Computed values

| formula | system | method | remark | result |
|---|---|---|---|---|
| amorphous SiO2 with 2.1 OSiMe3 and 2.1 OH per nm² | etch step (*O)3Si(OH) + HF(g) + H2O(g) → (*O)2SiF(OH) + *OH + H2O(g) (HF breaking the Si-O back bond, with H2O as the proton's relay), at the Si that starts bonded to O at 1.60, O at 1.61, O at 1.62 and O at 1.65 Å, whose 1.61 Å bond breaks, 1.45 nm² cell | HSE06-D3(BJ)//r²SCAN+rVV10 with a CCSD(T) cluster correction | r2SCAN+rVV10 missed its lab check on barriers; a higher saddle may lie on the way; a lower path may exist; one patch of a glass that a learned potential made; one site of one small amorphous model | forward barrier from the adsorbed state 1.55 eV; TS energy relative to isolated reactants 0.55 eV |
| Si(100)-(2×1), with one F on each dimer atom | etch step (*Si)2(*SiF)SiF + Cl2(g) → (*Si)2SiClF + *SiClF (Cl2 breaking the Si-Si dimer bond), 1.18 nm² cell | rev-vdW-DF2//r²SCAN+rVV10 | r2SCAN+rVV10 missed its lab check on barriers; a lower path may exist; for an etchant aimed at that atom, though a free one may go elsewhere | forward barrier from the adsorbed state 0.25 eV; TS energy relative to isolated reactants 0.06 eV; effective barrier (largest energy rise from an earlier to a later state along the pathway) 0.25 eV |